DFT results

Calculations on the (11-20) surface of Nb4V2Mo3 [P-3m1] (4.5 Å film) with r2SCAN+SOC yield an electronic density of states near the Fermi level (within about 0.2 eV) of 1.480 states/eV per atom.

With PBEsol+D3(BJ), we obtain for CdHgZn2TeSe3 [Pm] (remark: doubtful: it includes the strain energy of another functional's geometry) a mixing enthalpy with respect to Pm CdHgZn2Te4 and Pm CdHgZn2Se4 of 21.69 meV/atom.